1. gaseous Zr(NCO)(OMe)3, name: (isocyanato)trimethoxozirconium: ωB97M-V//ωB97X-D3(BJ) Zr 4d share of the extra electron's orbital in the relaxed anion 62 %, Zr 5s share of the extra electron's orbital in the relaxed anion 28 %, O 2p share of the extra electron's orbital in the relaxed anion 5 %, root-mean-square radius of the extra electron's orbital in the relaxed anion 1.9 Å
2. oxidative attack of H₂O₂ on the Si–Si bond of SiH₂(OH)–SiH₂SiH₃ (a cluster representing silicon) in water, explicit solvation by 3 extra waters, 1 molar etchant, oxidation in more than one elementary step: r2SCAN-D4/SMD//B3LYP-D4 (remark: this method missed its lab check) Gibbs energy barrier at 25 °C (largest rise from the reactants or any minimum reached first) 59.8 kJ/mol, log10 of the Eyring rate per bond in s⁻¹ (25 °C, 1 mol/L of etchant) 2.3